Simulation summary

- AlLu$_2$Ru (P4/mmm, no. 123), (102) surface: r2SCAN specific surface energy 1.6 J/m^2
- NSc$_3$Zr (P6$_3$/mmc, no. 194): r2SCAN cell volume per atom 19 Å³/atom
- RbAgZrTeS2 (P21/m), (21-1) surface: r2SCAN ionization energy 4.3 eV
- S$_2$Ti (P6$_3$/mmc, no. 194), (0001) surface: optB86b-vdW ionization energy 6.6 eV